DFT results

1. HfSnO$_{4}$ in Pmn2$_{1}$, orthorhombic: DFT (PBEsol) lowest zone-center optical phonon frequency (negative if imaginary) 87.35 cm^-1, mean clamped-ion dielectric constant 6.184, n$_{∞}$ (orientational average) 2.487